Calculated properties

monoclinic P21/c Hf₀.₅Zr₀.₅O₂ with 3.12% cation-site Cd doping and 1.56% of O sites vacant for charge compensation, stress-free, one quasi-random Zr16Hf15CdO63 cell; r2SCAN+rVV10; effective coordination of Cd atoms: 5.6; average bond length of Cd: 2.253 angstrom; effective coordination of Hf atoms: 6.7; average bond length of Hf: 2.124 angstrom; effective coordination of Zr atoms: 6.6; average bond length of Zr: 2.138 angstrom